Simulation summary

| formula | case | functional | remark | result |
|---|---|---|---|---|
| amorphous In-Ga oxide (In:Ga = 1:2) | O atom (bonded to 3 In and 1 Ga; 3.43 Å from the defect) at an O vacancy (charge 0; the missing O was bonded to 2 In and 1 Ga; nearest metals Ga at 1.6 Å, In at 1.9 Å, In at 2.4 Å, Ga at 3.0 Å and Ga at 3.4 Å) | LAK on r2SCAN geometries | such values missed their lab check; a learned potential made the glass; the sign means little, as η is near 1 | NQCC C_Q for ¹⁷O 2.18 MHz |
| amorphous ternary oxide containing indium and gallium in a mole ratio of 2 to 1 | O atom (bonded to 3 In at 2.02 to 2.39 Å), defect-free, quenched sample 1 | LAK on r2SCAN geometries | such values missed their lab check; a learned potential made the glass | NQCC C_Q for ¹⁷O 5.12 MHz |
| melt-quenched amorphous InGaZnO4 (quench rate 3 K/ps) | O atom (bonded to 1 In, 1 Ga and 1 Zn at 1.82 to 2.09 Å), defect-free, quenched sample 5 | HSE06 on r2SCAN geometries | such values missed their lab check; a learned potential made the glass | NQCC C_Q for ¹⁷O 5.90 MHz |
| amorphous In-Ga-Zn oxide (In:Ga:Zn = 5:1:6) | O atom (bonded to 2 In and 2 Zn; 3.29 Å from the defect) at interstitial H (charge -1; as a hydroxyl; nearest metals Zn at 2.4 Å, Zn at 2.5 Å, In at 2.7 Å, Zn at 2.9 Å and Zn at 3.3 Å) | HSE06 on r2SCAN geometries | such values missed their lab check; a learned potential made the glass; it may ionize in a larger cell; metals trap two of the electrons, and in HSE06 such forms are almost never as stable as charge +1 | NQCC C_Q for ¹⁷O 2.00 MHz |
| amorphous In-Zn oxide (In:Zn = 1:3) | O atom (bonded to 4 Zn at 1.87 to 2.40 Å), defect-free, quenched sample 2 | LAK on r2SCAN geometries | such values missed their lab check; a learned potential made the glass | NQCC C_Q for ¹⁷O 1.65 MHz |
| amorphous ternary oxide containing indium and zinc in a mole ratio of 5 to 1 | O atom (bonded to 4 In at 2.19 to 2.25 Å), defect-free, quenched sample 2 | LAK on r2SCAN geometries | such values missed their lab check; a learned potential made the glass; the sign means little, as η is near 1 | NQCC C_Q for ¹⁷O 1.32 MHz |
| amorphous mixed oxide of indium, gallium and zinc in the atomic proportions 2:1:1 | O atom (of a hydroxyl; neighbours Ga at 1.89 Å (which has 4 O), Zn at 2.17 Å (5 O), In at 2.19 Å (5 O); H at 1.012 Å; 1.01 Å from the defect) at interstitial H (charge +1; as a hydroxyl; nearest metals Ga at 2.5 Å, In at 2.6 Å, In at 2.6 Å, Zn at 2.8 Å and In at 2.9 Å) | HSE06 on r2SCAN geometries | such values missed their lab check; a learned potential made the glass | NQCC C_Q for ¹⁷O -4.61 MHz; asymmetry η_Q of the quadrupole coupling tensor 0.84 |
| amorphous ternary oxide containing indium and gallium in a mole ratio of 1 to 5 | O atom (bonded to 1 In and 2 Ga; 3.04 Å from the defect) at interstitial H (charge -1; as a hydroxyl; nearest metals Ga at 2.4 Å, Ga at 2.4 Å, In at 2.5 Å, In at 2.6 Å and Ga at 3.0 Å) | LAK on r2SCAN geometries | such values missed their lab check; a learned potential made the glass; metals trap two of the electrons, and in HSE06 such forms are almost never as stable as charge +1 | NQCC C_Q for ¹⁷O 5.64 MHz |